Simulation summary

| Crystal | Space group | System | Method | Remark | Isotropic ⁷⁵As hyperfine coupling a [MHz] | Axial ⁷⁵As hyperfine coupling b (A∥ = a + 2b) [MHz] |
|---|---|---|---|---|---|---|
| zinc-blende gallium arsenide | No. 216 | Ga–Ga complex (GaAs–GaAs), charge +1, spin 1/2, about Cs symmetry, nucleus: As with 4 Ga at 2.45 to 2.47 Å, 3.39 Å from the atom with the most spin, mean of 2 alike | r2SCAN on HSE06 geometries | the ground state is unsure; the isotropic part lacks core polarization; in a test radical the isotropic part was over 25% off the all-electron value | 54.6 | 22.3 |